Simulation summary

Compound & System & Theory & Remark & ¹⁷O quadrupolar coupling constant C_Q [MHz] \\
\hline
amorphous InGaZnO4 & O atom (bonded to 1 Ga and 3 Zn; 2.37 Å from the defect) at interstitial H (charge -1; as a hydroxyl; nearest metals Zn at 2.1 Å, Ga at 2.4 Å, In at 2.5 Å, Zn at 2.6 Å and Zn at 2.7 Å) & LAK on r2SCAN geometries & such values missed their lab check; a learned potential made the glass; metals trap two of the electrons, and in HSE06 such forms are almost never as stable as charge +1; includes a lasting rearrangement of the glass; the sign means little, as η is near 1 & -1.38 \\